First-principles data

Within DFT-PBEsol, trigonal HfZr2SnC4 (space group #156) (remark: doubtful) is found to have a mean electronic relative permittivity of 14.36, a mean lattice thermal conductivity at 300 K of 36.15 W/(m K), a lattice thermal conductivity across the c axis at 300 K of 46.71 W/(m K), a lattice thermal conductivity along the c axis at 300 K of 15.01 W/(m K), a mean lattice thermal conductivity at 300 K with a single isotope of each element of 41.63 W/(m K) and a long-wavelength refractive index (mean over directions) of 3.790.
scheelite-type yttrium orthovanadate (space group #88) was studied in DFT (LDA), where its mean electronic relative permittivity equals 5.130, its long-wavelength refractive index (mean over directions) equals 2.265 and its birefringence (extraordinary less ordinary index) equals -0.097. As measured, YVO4 (I41/amd) has a size of the birefringence of 0.2268 (single crystal, at 589 nm, positive uniaxial). As measured, YVO4 (tetragonal, I41/amd) has a refractive index of 2.1 (single crystal, average index).
MgSnO3 (space group Cmcm) was studied in r2SCAN+D3(BJ), where its mean electronic relative permittivity equals 3.785 and its long-wavelength refractive index (mean over directions) equals 1.946.
orthorhombic Mg2Cd2STe3 (space group #25) was studied in DFT-PBEsol (remark: doubtful), where its mean electronic relative permittivity equals 6.738 and its long-wavelength refractive index (mean over directions) equals 2.596.
Within DFT-PBEsol, rhombohedral CsK2BiF6 (space group #146) is found to have a mean electronic relative permittivity of 2.282, a long-wavelength refractive index (mean over directions) of 1.511 and a birefringence (extraordinary less ordinary index) of -0.014.
Within r2SCAN+D3(BJ)-ATM, Ca2SF2 (space group P-3m1) is found to have a mean electronic relative permittivity of 3.173, a long-wavelength refractive index (mean over directions) of 1.781 and a birefringence (extraordinary less ordinary index) of -0.081.
Within DFT-PBEsol, CsNaCdSe2 (space group I-4m2) (remark: doubtful) is found to have a mean electronic relative permittivity of 5.454, a mean lattice thermal conductivity at 300 K of 0.861 W/(m K), a lattice thermal conductivity across the c axis at 300 K of 1.044 W/(m K), a lattice thermal conductivity along the c axis at 300 K of 0.493 W/(m K), a mean lattice thermal conductivity at 300 K with a single isotope of each element of 0.865 W/(m K) and a long-wavelength refractive index (mean over directions) of 2.335.
SrCaZr2N4 (space group P4mm) was studied in DFT-PBEsol (remark: doubtful), where its mean electronic relative permittivity equals 7.151 and its long-wavelength refractive index (mean over directions) equals 2.674.
Within DFT (r2SCAN), Ba2Bi2O2Te3 (space group C2/m) is found to have a mean electronic relative permittivity of 10.20 and a long-wavelength refractive index (mean over directions) of 3.194.
monoclinic Mg2ScNbO6 (space group #12) was studied in r2SCAN+D3(BJ), where its mean electronic relative permittivity equals 4.466 and its long-wavelength refractive index (mean over directions) equals 2.113.
Within DFT-PBEsol, MoW3O12 (space group P1) is found to have a mean electronic relative permittivity of 6.049 and a long-wavelength refractive index (mean over directions) of 2.459.
Ca4AsSe2Cl (space group I4/mmm) was studied in DFT-PBEsol (remark: doubtful), where its mean electronic relative permittivity equals 6.280 and its long-wavelength refractive index (mean over directions) equals 2.506.
triclinic MgCdS2 (space group #1) was studied in DFT (r2SCAN), where its mean electronic relative permittivity equals 4.764 and its long-wavelength refractive index (mean over directions) equals 2.183.
Ag2HSeI (space group P21/m) (on the lattice of K2HSeI) was studied in DFT (r2SCAN) (remark: doubtful: a control may not isolate what it is meant to, or may not be quite as described), where its mean electronic relative permittivity equals 3.793.
monoclinic Hg3NCl3 (space group #6) was studied in DFT-PBEsol (remark: doubtful: two programs disagree under PBEsol), where its mean electronic relative permittivity equals 5.857 and its long-wavelength refractive index (mean over directions) equals 2.420.
Within DFT (r2SCAN), tetragonal Cs2HgGeSe4 (space group #82) is found to have a mean electronic relative permittivity of 5.696 and a long-wavelength refractive index (mean over directions) of 2.386.
rutile (titanium dioxide) was studied in DFT (r2SCAN), where its mean electronic relative permittivity equals 6.994, its long-wavelength refractive index (mean over directions) equals 2.645 and its birefringence (extraordinary less ordinary index) equals 0.229. Experiment gives it an electronic permittivity of 7.33 (rutile, low temperature), a refractive index of 2.616 (rutile, at 589 nm, lower of two principal indices) and a size of the birefringence of 0.279 (rutile, single crystal, at 650 nm).
monoclinic AlGa3O4 (space group #5) was studied in DFT (r2SCAN), where its mean electronic relative permittivity equals 4.253 and its long-wavelength refractive index (mean over directions) equals 2.062.
Within DFT (LDA), rhombohedral MgCdO2 (space group #160) (at 8 gigapascals) (remark: doubtful) is found to have a mean electronic relative permittivity of 4.611 and a long-wavelength refractive index (mean over directions) of 2.147.
Within r2SCAN+D3(BJ), ScPS2Se2 (space group C2) (remark: doubtful) is found to have a mean electronic relative permittivity of 6.723 and a long-wavelength refractive index (mean over directions) of 2.593.
Within DFT-PBEsol, GeSe2 (space group C2221) (remark: doubtful) is found to have a mean electronic relative permittivity of 8.841 and a long-wavelength refractive index (mean over directions) of 2.973. Experimentally, GeSe2 (phase not stated) has a refractive index of 3.32 (at 589 nm, greatest principal value).
Within AM05, tetragonal zirconia (ZrO2) (space group #137) ([100], [001] shear strain component = +4.5%) is found to have a mean electronic relative permittivity of 5.517 and a long-wavelength refractive index (mean over directions) of 2.349. In experiments on ZrO2 (tetragonal, P42/nmc), the refractive index is 2.05 (film, visible region, approximate). In experiments on unstrained ZrO2 (tetragonal, P42/nmc), the electronic permittivity is 4.9 (orientation average).
Within DFT-PBEsol, rhombohedral Ra4AsP3H4 (space group #160) (remark: doubtful) is found to have a mean electronic relative permittivity of 7.162 and a long-wavelength refractive index (mean over directions) of 2.676.
Within GAM, cubic Rb2CdZnF6 (space group #225) is found to have a mean electronic relative permittivity of 2.328, a long-wavelength refractive index (mean over directions) of 1.526 and a birefringence (extraordinary less ordinary index) of 0.000.
Within DFT (r2SCAN), tetragonal LuSc3S4F4 (space group #107) (+0.75% isotropic strain within the (110) plane) (remark: doubtful) is found to have a mean electronic relative permittivity of 6.965 and a long-wavelength refractive index (mean over directions) of 2.639.
Within DFT-PBEsol, tetragonal CdZnGeSe4 (space group #82) (under uniaxial strain of +2.4% in the [100] direction, other dimensions fixed) (remark: doubtful) is found to have a mean electronic relative permittivity of 8.591 and a long-wavelength refractive index (mean over directions) of 2.931.
tetragonal zircon BiVO4 (space group I41/amd) was studied in DFT (LDA), where its mean electronic relative permittivity equals 5.824, its long-wavelength refractive index (mean over directions) equals 2.413 and its birefringence (extraordinary less ordinary index) equals 0.362. As measured, BiVO4 (phase not stated) has a refractive index of 2.45 (at 670 nm, mean index).
Within r2SCAN+D4, monoclinic CaAlInO4 (space group #11) is found to have a mean electronic relative permittivity of 3.475 and a long-wavelength refractive index (mean over directions) of 1.864.
PbB2SiO6 (space group R-3) (on the lattice of PbB2GeO6) was studied in AK13, where its mean electronic relative permittivity equals 3.387, its long-wavelength refractive index (mean over directions) equals 1.840 and its birefringence (extraordinary less ordinary index) equals -0.063.
hexagonal RbBrF2 (space group #194) ([0001], [1-100] shear strain component = +0.75%) was studied in DFT (r2SCAN), where its mean electronic relative permittivity equals 2.110 and its long-wavelength refractive index (mean over directions) equals 1.453.
AgScS2 (space group I-42d) was studied in DFT-PBEsol, where its mean electronic relative permittivity equals 6.963 and its long-wavelength refractive index (mean over directions) equals 2.639.
rhombohedral FrKBr2 (space group #166) was studied in DFT-PBEsol, where its mean electronic relative permittivity equals 2.737, its long-wavelength refractive index (mean over directions) equals 1.654 and its birefringence (extraordinary less ordinary index) equals 0.013.